DFT results

A Se_Al center in gahnite (ZnAl₂O₄) (1 out of 16) was studied in HSE06 (remark: doubtful: it includes the strain energy of another functional's geometry), where its ΔE_sub equals 10.99 eV.
Within HSE06, a neutral P_Hg center in AgHgPS₄ in Pc (cell size N_atoms = 28) is found to have a calculated gap between the highest occupied and lowest unoccupied levels of 1.119 eV, a total spin magnetic moment of the cell of 1 μB and a largest atomic spin magnetic moment of 0.272 μB.
Within BEEF-vdW, Ti₂InN in P6₃/mmc is found to have a density of states within about 0.4 eV of the Fermi energy of 0.545 states/eV per atom.
Within r2SCAN+D3(BJ), a two-dimensional crystal of Pd₃V₂S₈ in P3̄m1 (3L) is found to have a calculated lowest direct band-gap energy E_dir of 1.393 eV.
Within SCAN, Fe₆SiSnGe in P6̄ is found to have a ΔHf of -0.06 eV atom⁻¹.
the (001) IrInO₄ surface in P2₁/c (13.1 Å slab) was studied in r2SCAN, where its E_surf equals 1.51 J/m2.
An Al_Sc center (site 1 of 2) in Y₃ScO₆ in R3̄ (1 out of 4) was studied in HSE06, where its ΔE_sub equals 1.65 eV.
A Ca_Mg center in MgFeBi₂O₆ in R3 (1 out of 4) was studied in BEEF-vdW, where its density of states within about 0.4 eV of the Fermi energy equals 0.200 states/eV per atom, its degree of spin polarisation around EF equals -22.15 %, its total spin magnetic moment of the cell equals 13.97 μB and its largest atomic spin magnetic moment equals 3.068 μB.
Within HSEsol, the (311) L12 Ni₃Al surface (6.4 Å slab) is found to have a magnetization M of 0.41 μ_B/atom.
Within PBEsol, a neutral Va_P center (site 1 of 6) in Ga₂B₅P₆Sb in R3m (cell size N_atoms = 42) (remark: doubtful: a label or description may not fit the structure that was computed) is found to have a density of states within about 0.4 eV of the Fermi energy of 0.148 states/eV per atom.
the (100) Hf₂Te surface in C2/m (22.6 Å slab) was studied in PBEsol, where its E_surf equals 0.93 J/m2.
Within PET-OMat-S+D3(BJ) (machine-learned potential), a sheet of HfSSe in P21/m (2 layers) is found to have a cleaving energy of 0.42 J/m2.
the (100) MnPdP surface in P4/nmm (3.6 Å slab) was studied in r2SCAN, where its magnetization M equals 1.33 μ_B/atom.
A neutral Va_Hf center (site 4 of 4) in Hf₄PtSe₆Te₄ in P3m1 (45-atom supercell, referenced to the pure elements) was studied in rev-vdW-DF2 (remark: doubtful: it includes the strain energy of another functional's geometry), where its defect formation energy equals 4.74 eV.
Within r2SCAN+rVV10, a two-dimensional crystal of Hf₄S₇Se in Cm (1-layer-thick film) is found to have a CBM depth below vacuum of 5.09 eV.
Within HSE06, a neutral Va_Hf center (site 2 of 2) in HfSnO₄ in Pmmm (cell size N_atoms = 24) (remark: doubtful) is found to have a calculated largest spacing between adjacent energy levels near the Fermi level of 1.215 eV.
The (100) surface of AuAsO4 in I-4 (9.0 Å film) was studied in r2SCAN, where its calculated bandgap energy equals 2.01 eV.
Within PBEsol, LaCu₂Au in Cmcm is found to have an aggregate compressional wave velocity VP of 3.467 km/s, a vt (polycrystal) of 1.583 km/s and a θD from elastic constants of 197.4 K.
the (112̄0) SrCuAs surface in P6̄m2 (8.3 Å slab) was studied in HSE06, where its calculated lowest direct band-gap energy E_dir equals 0.918 eV.
HfPdGe in P31m was studied in optPBE-vdW, where its density of states within about 0.4 eV of the Fermi energy equals 0.394 states/eV per atom.
An As_S center in CsCu₃S₂ in P3̄m1 (1 out of 12) was studied in HSE06, where its calculated largest spacing between adjacent energy levels near the Fermi level equals 2.315 eV and its calculated gap between the highest occupied and lowest unoccupied levels equals 0.000 eV.
Within r2SCAN, LaMn₄Se₈ in R3̄m is found to have a density of states within about 0.4 eV of the Fermi energy of 0.410 states/eV per atom, a degree of spin polarisation around EF of 99.00 % and a largest atomic spin magnetic moment of 4.366 μB.
Within HSE06, the (001) Cs₂VF₄ surface in I4/mmm (21.9 Å slab) (remark: not the ground state) is found to have a magnetization M of 0.43 μ_B/atom.
Within MS-B86bl, Ge substituting for In (site 3 of 3) in ScIn3Al4N8 in P3m1 (1 in 9) (remark: doubtful: it includes the strain energy of another functional's geometry) is found to have a ΔE_sub of -0.72 eV.